Calculated properties

1. amorphous oxide with a metal composition of In:Ga:Zn = 10:1:1, 11 O atoms (those within 4 Å of the defect) at an O vacancy (charge 0; the missing O was bonded to 3 In and 1 Zn; nearest metals In at 2.1 Å, In at 2.1 Å, Zn at 2.6 Å, In at 2.9 Å and Zn at 3.7 Å): DFT (r2SCAN) (remark: not checked against measurements; a learned potential made the glass) mean initial-state O 1s binding-energy shift (relative to the same atoms without the defect) -0.05 eV
2. amorphous In-Ga oxide (In:Ga = 1:2), 108 O atoms, defect-free, quenched sample 3: DFT (r2SCAN) (remark: not checked against measurements; a learned potential made the glass) mean initial-state O 1s binding-energy shift (of the 22 bonded to 3 Ga, relative to the mean of all) 0.23 eV, mean initial-state O 1s binding-energy shift (of the 21 bonded to 2 In and 1 Ga, relative to the mean of all) -0.33 eV, mean initial-state O 1s binding-energy shift (of the 12 bonded to 2 In and 2 Ga, relative to the mean of all) 0.10 eV, mean initial-state O 1s binding-energy shift (of the 7 bonded to 3 In and 1 Ga, relative to the mean of all) -0.06 eV, mean initial-state O 1s binding-energy shift (of the 33 bonded to 1 In and 2 Ga, relative to the mean of all) -0.05 eV, mean initial-state O 1s binding-energy shift (of the 10 bonded to 1 In and 3 Ga, relative to the mean of all) 0.33 eV
3. amorphous gallium zinc oxide with an atomic Ga:Zn ratio of 1:5, 12 O atoms (those within 4 Å of the defect) at interstitial H (charge -1; as H on metal; nearest metals Zn at 1.7 Å, Zn at 1.7 Å, Ga at 2.9 Å, Zn at 3.2 Å and Zn at 3.2 Å): DFT (r2SCAN) (remark: not checked against measurements; a learned potential made the glass; usually not the lowest form at this charge; without the cell's charged background, about 0.2 eV higher per unit of positive charge) mean initial-state O 1s binding-energy shift (relative to the same atoms without the defect) -0.30 eV
4. amorphous oxide with a metal composition of In:Ga:Zn = 1:2:1, 13 O atoms (those within 4 Å of the defect) at an O vacancy holding one H (charge +1; as H on metal; the missing O was bonded to 1 In, 1 Ga and 1 Zn; nearest metals Zn at 2.0 Å, Ga at 2.0 Å, In at 2.9 Å, Ga at 3.1 Å and Ga at 3.2 Å): DFT (r2SCAN) (remark: not checked against measurements; a learned potential made the glass; without the cell's charged background, about 0.2 eV higher per unit of positive charge) mean initial-state O 1s binding-energy shift (relative to the same atoms without the defect) 0.16 eV